First-principles data

| Crystal | Symmetry | Method | net magnetization [Bohr magnetons per atom] |
|---|---|---|---|
| U2O2Te | I4/mmm | r²SCAN | 1.20 |
| TiOCl | Pmmn | r2SCAN+U+rVV10 | 0.00 |
| CrSnAsO6 | P42nm | r2SCAN+U | 0.00 |
| CaCr2F12 | P-1 | r2SCAN+U+rVV10 | 0.13 |
| Cr5Al2C3 | R-3m | r²SCAN | 0.00 |
| Tl2WCl6 | I4/mmm | r2SCAN+U+rVV10 | 0.00 |
| Na2CrH2F8 | C2/m | r2SCAN+U | 0.15 |
| Lu3RuO7 | Amm2 | r²SCAN | 0.00 |
| Ca3Cu2O4Br2 | I4/mmm | r2SCAN+rVV10 | 0.00 |
| AgNiAuO4 | Imma | r2SCAN+U | 0.24 |
| SrNiRuO6 | C2 | r2SCAN+U | 0.22 |
| A15 Ta3Au | Pm-3n | r²SCAN | 0.11 |
| bonattite (CuSO4·3H2O) | - | r²SCAN | 0.07 |
| Sr3CoO5 | I4/mcm | r2SCAN+U | 0.00 |
| Sc4Ge2O | I4/mmm | r²SCAN | 0.23 |
| Ag2CrF5 | Immm | r2SCAN+U | 0.00 |